## Ti2AgCu (P4mm), constrained to the Hf2AgCu lattice
LDA results
DOS within ~0.2 eV of E_F: 0.669 states/eV per atom
average v_F: 3.481 10⁵ m/s

## Cs2AgRhCl6 (Fm-3m)
PET-MAD-S 1.6 (machine-learned potential) results
bulk modulus B_0: 34 GPa